When an interstitial Ag atom (Ag_i) in rhombohedral LiNbO3 [No. 161] is calculated with DD-RSH-CAM, the closest silver–oxygen distance, charge state +5 is 1.96 Å and the closest silver–oxygen distance, charge state +4 is 1.97 Å. When Ti on Ga's site next to a vacancy of O in β-Ga2O3 [C2/m] (on the Ga site with 6 O neighbours at a mean 2.00 Å and the O site with 3 Ga neighbours at a mean 1.87 Å, net spin 1 μB at charge +2 and 0 μB at charge +1, in a metastable form at charge +2) is calculated with DD-r²SCAN (remark: one charge is never the lowest (negative U); the pair isn't bound at some charges), the mass-weighted displacement ΔQ between charge states +2 and +1 is 3.65 amu^½ Å and the largest atom displacement on changing charge state, +2/+1 is 0.27 Å. When an In atom (with a share of the trapped electrons; neighbours O at 2.12, 2.19, 2.26, 2.36 and 2.52 Å; nearest metal In at 3.26 Å; 2.86 Å from the defect) at interstitial H (charge -1; as a hydroxyl; nearest metals In at 2.5 Å, In at 2.7 Å, In at 2.9 Å, In at 2.9 Å and In at 3.1 Å) in amorphous form of In2O3 is calculated with r²SCAN ΔSCF (remark: not checked against measurements; a learned potential made the glass; the structure isn't a minimum in HSE06; it may ionize in a larger cell; metals trap two of the electrons, and in HSE06 such forms are almost never as stable as charge +1; without the cell's charged background, about 0.2 eV higher per unit of positive charge), the In 3d core-level binding energy shift relative to the In average in the defect-free film is -0.79 eV. We ran LAK on r²SCAN geometries on an O atom (bonded to 3 In and 1 Ga; 3.69 Å from the defect) at interstitial H (charge +1; as a hydroxyl; nearest metals Zn at 2.2 Å, In at 2.4 Å, In at 2.6 Å, Ga at 2.6 Å and In at 2.9 Å) in In-Ga-Zn oxide (amorphous, 3:1:1 metal atomic ratio) (remark: such values missed their lab check; a learned potential made the glass) and found that its oxygen-17 quadrupolar coupling C_Q is 2.94 MHz. We ran rev-vdW-DF2 on CH3CH* → CH3C* + H* on Ir(100) (remark: this method missed its lab check) and found that its forward activation barrier from the adsorbed reactant is 0.19 eV. We ran r²SCAN molecular dynamics on one impact of a neutral 50 eV Ar atom on rearranged form of amorphous SiO2 with F (incident along the normal, aimed at a point 0.1 Å from the highest Si atom, on a line that passes 0.89 Å from F 0.8 Å above the top and 0.10 Å from Si 0.4 Å below the top, slab at 0 K) (remark: not checked against measurements; one trajectory, not a mean; a learned potential made the glass) and found that its final kinetic energy of the scattered Ar atom is 5.66 eV, its fraction of incident energy retained by the reflected Ar is 11.3 %, its off-normal exit angle of the reflected Ar projectile is 69 ° and its deflection angle of the reflected Ar from its incoming direction is 111 °. When an O atom (bonded to 2 Ga and 2 Zn; 3.18 Å from the defect) at an O vacancy (charge 0; the missing O was bonded to 2 Ga and 1 Zn; nearest metals Ga at 1.5 Å, Ga at 1.6 Å, Zn at 2.4 Å, Ga at 3.3 Å and Zn at 3.5 Å) in amorphous In-Ga-Zn oxide (In:Ga:Zn = 1:3:6) is calculated with HSE06 on r²SCAN geometries (remark: such values missed their lab check; a learned potential made the glass), the oxygen-17 quadrupolar coupling C_Q is 2.49 MHz. We ran HSE06 on r²SCAN geometries on a Ga atom (neighbours O at 1.83, 1.89 and 1.91 Å; H at 1.60 Å; nearest metal Zn at 2.84 Å; 1.6 Å from the defect) at interstitial H (charge -1; as H on metal; nearest metals Ga at 1.6 Å, Zn at 1.8 Å, In at 2.5 Å, Zn at 2.7 Å and Ga at 3.1 Å) in In-Ga-Zn oxide (amorphous, 4:1:1 metal atomic ratio) (remark: such values missed their lab check; a learned potential made the glass; usually not the lowest form at this charge; includes a lasting rearrangement of the glass) and found that its nuclear quadrupole coupling constant C_Q of ⁷¹Ga is 32.3 MHz and its η (EFG) is 0.17. When a Mn-on-Si substitution (Mn_Si) in zinc blende GeSi (an ordered alloy, charge -1, spin 2, about Cs symmetry, nucleus: Mn with 4 Ge at 2.46 to 2.52 Å, part of the defect and with the most spin) is calculated with DD-PBE0 on HSE06 geometries (remark: not checked against measurements; may be spin-contaminated), the C_Q(⁵⁵Mn) is 53.3 MHz. We ran LAK on r²SCAN geometries on an O atom (bonded to 1 In and 3 Zn; 3.58 Å from the defect) at an O vacancy holding one H (charge -1; as H on metal; the missing O was bonded to 2 In and 1 Zn; nearest metals In at 1.8 Å, In at 1.9 Å, Zn at 2.2 Å, Ga at 3.3 Å and Zn at 3.5 Å) in amorphous InGaZnO4 (cooled at 3 K/ps) (remark: such values missed their lab check; a learned potential made the glass; it may ionize in a larger cell; metals trap two of the electrons, and in HSE06 such forms are almost never as stable as charge +1) and found that its oxygen-17 quadrupolar coupling C_Q is -2.15 MHz. When tetragonal (P42/nmc) ZrO2 with Mg on 6.25% of the cation sites and Mo on 6.25% of the cation sites (stress-free, one quasi-random Zr28Mg2Mo2O64 cell) is calculated with GGA-PBEsol (remark: the same calculation in r2SCAN+rVV10 missed its lab check), the energy referenced to the polar Pca21 structure is 2.1 meV per formula unit. We ran HSE06 (partly with r²SCAN force constants) + T-matrix and Boltzmann transport on an interstitial Fe atom (Fe_i) in OZn (q = +3, S = 5/2, without phonon–carrier scattering, n_def = 1×10²⁰ cm⁻³) (remark: the same calculation in r2SCAN missed its lab check on dopants that give free carriers; the defect's scattering is probably a little low; leaves out scattering by the defect's spin or reorientation; the longest shear waves are probably too slow) and found that its mean phonon scattering rate at 0.5 THz due solely to defect-induced IFC changes is 0.24 ns⁻¹ and its mean phonon scattering rate at 1 THz due solely to defect-induced IFC changes is 3.7 ns⁻¹. We ran HSE on an O vacancy near the interface of SiO2 on the polar faces of Al0.25Ga0.75N (5.8 Å into the amorphous SiO2 from interface 2, the N face, (000-1), of Al0.25Ga0.75N against SiO2, at a site bonded to 2 Si) (remark: one site in one model; this method missed its lab check) and found that its isotropic 29Si hyperfine splitting constant of the atom bearing the most spin density, in the +1 charge state is -1397.1 MHz. When a Zn atom (bonded to 4 O; 3.67 Å from the defect) at an O vacancy holding one H (charge +1; as H on metal; the missing O was bonded to 4 Zn; nearest metals Zn at 1.9 Å, Zn at 2.0 Å, Zn at 2.1 Å, Zn at 2.7 Å and Zn at 3.4 Å) in amorphous In-Zn oxide (In:Zn = 1:3) is calculated with HSE06 on r²SCAN geometries (remark: such values missed their lab check; a learned potential made the glass), the ⁶⁷Zn quadrupole coupling constant (C_Q) is -13.9 MHz. We ran HSE06 on r²SCAN+rVV10 geometries on a slab model of the orthorhombic Pca21 Hf0.5Zr0.5O2 (011) surface (free-standing, 8 cation layers) (polar axis along c, alternating Hf and Zr planes, clean surfaces) (remark: this method missed its lab check; it may have no barrier to the lower form; only metastable; the k-mesh can miss a band edge) and found that its ionization energy from the bulk VBM at the positive polar surface is 6.01 eV and its depth of the bulk valence band maximum below the vacuum level of the negative polar face is 7.87 eV. We ran LAK on r²SCAN geometries on an O atom (bonded to 1 In and 2 Ga; 2.88 Å from the defect) at interstitial H (charge -1; as a hydroxyl; nearest metals In at 2.5 Å, In at 2.5 Å, In at 2.6 Å, In at 2.8 Å and Ga at 3.0 Å) in amorphous InGaO_x (In/Ga = 1/1) (remark: such values missed their lab check; a learned potential made the glass; metals trap two of the electrons, and in HSE06 such forms are almost never as stable as charge +1; includes a lasting rearrangement of the glass) and found that its oxygen-17 quadrupolar coupling C_Q is 4.43 MHz. When a W atom (bonded to 5 Cl, and to N and 2 Ta of the surface) of intact adsorbed WCl5 on bare cubic TaN(100), distorted (coverage 0.65 per nm²) is calculated with r²SCAN+rVV10 (remark: the thin slab distorts; the surface is metastable, as it has a lower form), the smallest bonded W–Cl distance is 2.40 Å, the length of the longest tungsten–chlorine bond is 2.51 Å, the interatomic distance of the W-N bond (adsorbate to substrate) is 2.18 Å, the interatomic distance of the W-Ta bond (adsorbate to substrate) is 2.70 Å and the height along the surface normal, measured from the adsorbate-free slab's topmost heavy atom is 1.5 Å. When Mo at the Σ3 (111)[1-10] STGB in bcc W (segregant areal density 1.44 nm^-2) is calculated with r²SCAN (remark: this method missed its lab check), the E_seg at the most stable site (reference: most stable site in bulk W, negative = bound) is -0.13 eV. When Ni adatom at a close-packed Nb(110) step is calculated with transition-state theory on RPBE with PBEsol's prefactor (remark: the same calculation in r2SCAN+rVV10 missed its lab check on barriers; the slab's magnetism may be an artefact; the prefactor is assumed, and may be tenfold off), the interlayer mass-transport rate per path, exchange mechanism, downward, at 25 °C is 62 s⁻¹, the interlayer mass-transport rate per path, exchange mechanism, downward, at 100 °C is 7800 s⁻¹, the interlayer mass-transport rate per path, exchange mechanism, downward, at 250 °C is 1.9e+06 s⁻¹ and the interlayer mass-transport rate per path, exchange mechanism, downward, at 400 °C is 4.1e+07 s⁻¹. We ran HISS on hydrogen interstitial defect in a-Sn-Zn-O, Sn/Zn = 1/2 (remark: a learned potential made the glass; not checked against measurements; leaves out levels buried in the valence band; some of its traps are shallow in r2SCAN, and may ionise in a larger cell) and found that its σ across sites of the filled Kohn–Sham defect level (charge -1), hydroxyl with a trapped electron pair is 0.45 eV. We ran rev-vdW-DF2//r²SCAN+rVV10 on the ligand transfer F* + SiHCl(CH3)2 → Cl* + SiHF(CH3)2, which hands Cl to a top Hf atom (originally bonded to 5 F and 1 O) on amorphous HfO2 with 6.7 F per nm² (1.19 nm² cell) (remark: r2SCAN+rVV10 missed its lab check on barriers; a higher saddle may lie on the way; a more strongly bound state lies off this path; one patch of a glass that a learned potential made; the barrier may be largely the molecule's release from another site; the surface is metastable, as it has a lower form) and found that its overall activation barrier including product desorption (maximum energy increase from any state to a subsequent one) is 1.02 eV. When a Ni-on-B substitution (Ni_B) in BN [No. 216] (M_tot = 3 μ_B at q = 0, M_tot = 2 μ_B at q = -1) is calculated with r²SCAN (remark: such values missed their lab check), the Franck–Condon relaxation energy in charge state 0 after a vertical transition from charge state -1 is 0.42 eV, the S (q = 0, from the q = -1 geometry) is 5.2, the energy of the effective phonon mode at charge 0, 1D configuration coordinate for the 0/-1 transition is 64 meV, the Franck–Condon relaxation energy in charge state -1 after a vertical transition from charge state 0 is 0.44 eV, the S (q = -1, from the q = 0 geometry) is 5.3 and the energy of the effective phonon mode at charge -1, 1D configuration coordinate for the 0/-1 transition is 66 meV. When the reaction H(surface) + 1/2 Cl2(g) → Cl(surface) + 1/2 H2(g) on germanium (110), monolayer hydrogen-terminated (one H per top Ge atom), after 6.6 H per nm² are replaced by chlorine (1.36 nm^2 surface supercell) is calculated with r²SCAN+rVV10 (remark: this method missed its lab check on metals), the mean energy change of the reaction on going from zero to this coverage is -1.54 eV. When an ordered monolayer of the amine C10H6F17N (R-NH2 → RNH2*, R = 1H,1H,2H,2H-perfluorodecyl) on bare tetragonal SrTiO3(001), SrO-ended (molecular coverage 3.3 nm⁻², 1 per periodic cell) is calculated with rev-vdW-DF2 (remark: this kind of calculation missed its lab check; such tilts were far too large), the chain tilt θ_t away from the perpendicular to the surface is 39 °. When Ge–Ge bond breaking in GeH(GeH3)(OH)–GeH3 by F⁻ accompanied by NH4⁺ in aqueous medium, a molecular model of germanium (direct mechanism with no adduct intermediate, 3 additional explicit waters, preformed etchant complex at 1 mol/L) is calculated with ωB97M-V/SMD//B3LYP-D4 (remark: this method missed its lab check; the change with temperature is unreliable; ωB97M-V's barriers for Ge and SiGe are far above those from measured etch rates), the effective activation Gibbs energy at 80 °C (maximum rise above the lowest preceding minimum, reactants included) is 133.9 kJ mol⁻¹ and the common logarithm of the transition-state theory (TST) rate per bond per second with 1 molar pre-associated etchant at 80 °C is -6.9. When an In atom (bonded to 5 O at 2.06 to 2.22 Å; 3.3 Å from the defect's centre; 1.3 Å into the amorphous InGaZnO4 from the interface) at an O vacancy with added S (charge +2; 0.7 Å into the amorphous InGaZnO4 from the interface) in a stack of non-crystalline Al2O3 layer over a non-crystalline InGaZnO4 underlayer is calculated with r²SCAN ΔSCF on HSE06 geometries (remark: atoms' shifts narrowly missed their lab check; one small model of the interface; includes a wider rearrangement of the stack; atoms move off their sites), the change in the same atom's In 3d binding energy on introducing the defect is 0.12 eV. When the aqueous cleavage of the Si-Si bond of SiH2(NH2)-SiH3 (a cluster model of silicon-rich nitride) by HF (3 further explicit waters, etchant at 1 mol/L, associative path) is calculated with ωB97M-V/SMD//B3LYP-D4 (remark: this method missed its lab check; probably overstates the barrier, as another protonated group would leave first), the gas-phase electronic energy term in the Gibbs free energy barrier ΔG‡ at 25 °C is 121.9 kJ mol⁻¹, the continuum solvation component of the Gibbs free energy barrier at 25 °C is -39.8 kJ mol⁻¹, the zero-point correction to the Gibbs free energy barrier at 25 °C is -2.0 kJ mol⁻¹, the thermal enthalpy term ΔH‡_therm of the Gibbs energy of activation at 25 °C is -4.5 kJ mol⁻¹ and the entropy correction (-TΔS) to the Gibbs activation energy at 25 °C is 9.1 kJ mol⁻¹. When the reaction Al(OH)2(H2O)-OAl(OH)2(H2O) + CH3COOH (aq, Al-O cleavage, Al2O3 cluster model) (pathway with the entering group first bound to the metal, at 1 M etchant with 3 more explicit waters) is calculated with PBE0-D3(BJ)/SMD//B3LYP-D4 (remark: this method missed its lab check; the change with temperature is unreliable; the metal has fewer neighbors than in many solids, so may react far more easily than its film; the metal may hold too few waters; ωB97M-V's barriers on metals are below measured ones; forms with a further bridge, which can be much lower, were left out), the log₁₀(k_TST/s⁻¹) per bond (80 °C, [etchant] = 1 M) is 5.0. We ran RPBE//rev-vdW-DF2 on Al-terminated NiAl(100) slab with adsorbed cyclo[CH2CH2CH2CHCH] (remark: the same calculation in rev-vdW-DF2 missed its lab check) and found that its adsorption energy E_ads (negative = bound) is -0.85 eV and its formation energy referenced to gas-phase CH4 and H2 is 4.52 eV. We ran HSE06 on r²SCAN geometries on a Ga atom (bonded to 4 O; to 5 O without the defect; 2.38 Å from the defect) at an O vacancy with two H 2.1 and 4.1 Å away (charge +2; as one H on metal and a hydroxyl; the missing O was bonded to 1 In and 2 Ga; the metals nearest to the vacant site are Ga at 2.4 Å, In at 2.5 Å, Ga at 2.6 Å, In at 3.2 Å and In at 3.3 Å) in In-Ga-Zn oxide (amorphous, 3:2:1 metal atomic ratio) (remark: such values missed their lab check; a learned potential made the glass) and found that its nuclear quadrupole coupling constant C_Q of ⁷¹Ga is 21.8 MHz. When the reaction Al(CH3)3(g) → Al(CH3)2* + CH3* (dissociative adsorption) at the two atoms of one dimer (bare As and bare As) on clean AlAs(001)-c(4×4)β (the dimer is the middle one of its block, 1.28 nm² cell) is calculated with r²SCAN+rVV10, the length of the new aluminum–arsenic bond in the reaction product is 2.52 Å and the length of the new carbon–arsenic bond in the reaction product is 1.96 Å. When (Bi, Sc) co-substituted perovskite BaTiO3 (4 Bi on Ba sites and 4 Sc on Ti sites per 8 formula units) (one SQS cell, fully relaxed to zero stress, Cc symmetry, pseudocubic axes with a ≤ b ≤ c, single domain at 0 K, constant strain) is calculated with LDA (remark: the same calculation in r2SCAN+rVV10 missed its lab check; the cell is polar, so this may be a frozen ferroelectric's response), the dielectric constant along b between fields of ±1 MV/cm is 53.5, the induced polarization along b at 1 MV/cm (stiffer sense) is 4.27 μC cm⁻², the energy storage density at 1 MV/cm along b, in the stiffer direction is 2.09 J/cm³, the field-induced polarization at 1 MV/cm along b in the softer sense is 5.01 μC cm⁻² and the stored energy density U under an electric field of 1 MV/cm in the more polarizable sense along b is 2.60 J/cm³.